First-principles data

Within r2SCAN meta-GGA, Co₃MgLa₃C₃ (space group Pmmm) is found to have a net spin moment of 0.00 μ_B/atom. In₂SiS₄ (space group I-4) was studied in r2SCAN meta-GGA, where its net spin moment equals 0.00 μ_B/atom.